Simulation summary

Ru(0001) (bare) versus SiOCH, represented by methylated amorphous SiO2 with 2.8 Si–CH3 and 1.4 OH per nm², initial uptake of (benzene)(1,3-cyclohexadiene)ruthenium after the inhibitor acetic acid (100 Pa; a full layer wherever it stays), precursor at 10 Pa / transition-state theory on r²SCAN+rVV10 (no better than guessing on published processes) (remark: this method missed its lab check on sticking probabilities; first steps on ideal surfaces, not a film's selectivity; one patch of a glass that a learned potential made; the limits are for a further step that takes 1 s or no time; the slab may have a lower form; this approach missed its lab check on selectivity; uptake on Ru(0001) is rough; uptake on SiOCH is rough) / log10 uptake-rate ratio, Ru(0001) over SiOCH, at 150 °C (lower bound) -11.1 / log10 uptake-rate ratio, Ru(0001) over SiOCH, at 250 °C (lower bound) -8.3 / log10 uptake-rate ratio, Ru(0001) over SiOCH, at 350 °C (lower bound) -6.6 / upper estimate of log10 of the uptake rate on Ru(0001) relative to SiOCH at 150 °C -8.1 / upper estimate of log10 of the uptake rate on Ru(0001) relative to SiOCH at 250 °C -3.3 / upper estimate of log10 of the uptake rate on Ru(0001) relative to SiOCH at 350 °C -0.2